Mg2ZnCl6 in #162 by r²SCAN+rVV10 -> CBM effective mass 0.54 m_0
BaH2Br4 in #43 by r²SCAN+rVV10 -> CBM effective mass 1.90 m_0
LiCuZrSeS2 in #63 by r²SCAN -> CBM effective mass 0.76 m_0
Cs2Cu3CoF10 in P-1 by r²SCAN+U -> CBM effective mass 6.30 m_0
C5H5CuN6O in #14 by r²SCAN+rVV10 -> CBM effective mass 2.80 m_0
Na4PmTb3Te8 in #166 by r²SCAN+rVV10 -> CBM effective mass 0.47 m_0
Ag5InF8 in #82 by r²SCAN -> CBM effective mass 0.43 m_0
C19H13BrO3S in #2 by r²SCAN+rVV10 -> CBM effective mass 3.00 m_0